Simulation summary

compound  symmetry  system  functional  remark  result
m-ZrO2  -  La–Al complex (La_Zr–Al_Zr), charge -2  r²SCAN  -  net atomic charge from Bader analysis for one O atom 3.1 Å from the center of the defect -1.42 e; net atomic charge from Bader analysis for one O atom 3.2 Å from the center of the defect -1.35 e; 2-atom average of the O net atomic charge (Bader) at 3.3 Å from the defect center -1.29 e; O QTAIM charge (single atom, 3.4 Å from the defect centre, lower-valued of 2 site types there) -1.43 e; Bader charge of one O atom 3.4 Å from the defect center (higher value of the 2 types at that distance) -1.29 e; net atomic charge from Bader analysis for one O atom 3.8 Å from the center of the defect -1.42 e
W  Pm-3n, No. 223  I–vacancy complex, the lowest of the inequivalent W sites  r2SCAN+rVV10 on rescaled r2SCAN geometries  not checked against measurements; the small cell strains the interstitial, raising its energy  log₁₀ c_v for 50% I trapping at 100 °C (c_v in vacancies per host atom) -147.7; log₁₀ c_v for 50% I trapping at 400 °C (c_v in vacancies per host atom) -81.7; log₁₀ c_v for 50% I trapping at 800 °C (c_v in vacancies per host atom) -51.2
decomposition of Al(CH3)2Cl* to Al(CH3)2* + Cl* over aluminum-terminated RuAl(100) with preadsorbed fluorine (13.0 atoms/nm²)  -  1.07 nm² cell  harmonic transition-state theory on RPBE//rev-vdW-DF2  the layer rearranges into a higher form than its reference, and a lower one may exist; any barrier to entering the layer is left out; may be too fast, as any rise to the separated fragments isn't counted  log10 of the reactive sticking coefficient at 300 °C, neglecting site blocking by the layer -7.7
the reaction Ru(C2H5)Cp(CO)2* → Ru(CH3CH)Cp(CO)2* + H* on Ru(0001) precovered with 10.1 O per nm²  -  1.59 nm² cell  rev-vdW-DF2  the barrier may be too high, as the path starts above the reactants' lowest state  ΔZPE‡ (forward) -0.13 eV
an In vacancy near the interface of Al2O3 on As-terminated In0.5Ga0.5As(001)  -  8.4 Å into the In0.5Ga0.5As from interface 2, the lower As-terminated (001) face of In0.5Ga0.5As against Al2O3, at a site bonded to 4 As, Fermi level at the VBM of In0.5Ga0.5As, against tetragonal In  HSE06  one site in one model; a broken-symmetry spin state; a hybrid's energy for a metal is a doubtful reference; not checked against measurements  ΔH_f (q = -1) 3.78 eV
the aqueous cleavage of the Mo-O bond of MoO2(OH)-OMoO2OH (a cluster model of MoO3) by Cl⁻  -  3 further explicit waters, etchant at 1 mol/L, a path on which the metal first binds the new group  PBE0-D3(BJ)/SMD//B3LYP-D4  this method missed its lab check; includes the metal's uptake of water; the metal may hold too few waters; forms with a further bridge, which can be much lower, were left out  free energy of the pre-reaction complex with respect to the isolated reactants at 25 °C -12.7 kJ mol⁻¹; Gibbs free energy of the first transition state (Mo-Cl bond formation) relative to the separated reactants at 25 °C 12.2 kJ mol⁻¹; Gibbs free energy change from the separated reactants to the bond-intact intermediate bearing a new non-water ligand on the metal center at 25 °C -18.9 kJ mol⁻¹; Gibbs free energy of the product complex relative to the separated reactants at 25 °C 3.8 kJ mol⁻¹
gaseous Ag(dmae)  -  name: (2-dimethylaminoethoxo)silver  PBE0-D3(BJ)//ωB97X-D3(BJ)  not checked against measurements; the ion is at best metastable  adiabatic IE 7.08 eV
aqueous-phase [Cu(C6H5O)(H2O)]  -  linear, singlet, ligand bound by 1 phenolic O; ligand, in any protonation state: phenolate  B3LYP-D4/C-PCM with no outer waters  -  phenolic O–Cu bond distance 1.848 angstrom; length of the Cu–O(aqua) bond 1.922 angstrom
AlN  -  Zn–Ge complex (Zn_Al–Ge_Al), charge +1, spin 1/2, about C1 symmetry, nucleus: N with 3 Al at 1.84 to 1.89 Å and 1 Zn at 1.96 Å, 3.29 Å from the atom with the most spin  HSE06  -  PAW-sphere p spin population of the atom 0.043 electrons
amorphous In-Ga-Zn oxide (In:Ga:Zn = 4:1:1)  -  O atom (bonded to 2 In and 2 Ga; 2.88 Å from the defect) at an O vacancy (charge +2; the missing O was bonded to 2 In and 1 Ga; nearest metals In at 2.5 Å, Ga at 2.6 Å, In at 2.6 Å, In at 3.2 Å and In at 3.5 Å)  r²SCAN  not checked against measurements; a learned potential made the glass; without the cell's charged background, about 0.2 eV higher per unit of positive charge; with the core hole its sign may differ  O 1s binding energy shift in the initial-state approximation, relative to the O mean in the pristine film 0.53 eV; initial-state O 1s core-level binding energy shift relative to the same atom in the defect-free structure 0.12 eV
decomposition of SiH2Cl2* to SiH2Cl* + Cl* over silicon-terminated NbSi2(10-12) with preadsorbed bromine (6.5 atoms/nm²)  -  1.53 nm² cell  rev-vdW-DF2  not checked against measurements; the surface itself rearranges; an adsorbed state may be short-lived  ΔE_r (each adsorbed species calculated separately) 0.37 eV
hydroxylated α-Al2O3(0001), with 15.3 bridging OH per nm²  -  reaction O-H* + (O)2InMe* → (O)3In* + CH4 (later ligand exchange; following O-H* + InMe3 → O-InMe2* + CH4 and then O-H* + O-InMe2* → (O)2InMe* + CH4; the grafted In is bonded to two O and one OH of the surface), 1.37 nm² cell  r2SCAN+rVV10  -  zero-point correction to the activation barrier (from the start of the path) -0.14 eV; zero-point energy correction to ΔE, products separated -0.05 eV
hydrolytic cleavage of the Si–O bond in aqueous Si(OH)3-OH  -  6 further explicit waters, in pure water, associative path  LC-ωPBE-D3(BJ)/SMD//B3LYP-D4  this method missed its lab check  overall free-energy barrier ΔG‡ (25 °C, largest climb from the reactants or any earlier minimum) 75.1 kJ mol⁻¹; log10(k_Eyring/s⁻¹) per bond at 25 °C in pure water -0.4
Fe at the Σ5 (210)[001] symmetric tilt grain boundary in fcc Cu  -  one solute atom per 0.86 nm²  r²SCAN  this method missed its lab check  energy change on moving the solute from a substitutional site in bulk Cu to the most stable segregation site -0.09 eV
amorphous In-Ga-O with In:Ga = 1:1  -  O atom (bonded to 2 In and 1 Ga; 3.01 Å from the defect) at interstitial H (charge -1; as H on metal; nearest metals Ga at 1.5 Å, In at 2.0 Å, In at 2.8 Å, Ga at 3.1 Å and In at 3.5 Å)  r²SCAN  not checked against measurements; a learned potential made the glass; usually not the lowest form at this charge; without the cell's charged background, about 0.2 eV higher per unit of positive charge; with the core hole its sign may differ  O 1s binding energy shift in the initial-state approximation, relative to the O mean in the pristine film -0.24 eV; initial-state O 1s core-level binding energy shift relative to the same atom in the defect-free structure 0.01 eV
one N atom on free-standing graphene with a 21.8° tilt boundary of pentagons and heptagons  -  -  RPBE-D3(0) on r2SCAN+rVV10 geometries  barely checked against measurements  BE at the most stable site (vs. gas-phase atom, positive if bound) 2.50 eV; formation energy at the deepest site with ½ N2 as reference 2.53 eV; ΔE vs a pristine-sheet adatom (deepest site) -1.85 eV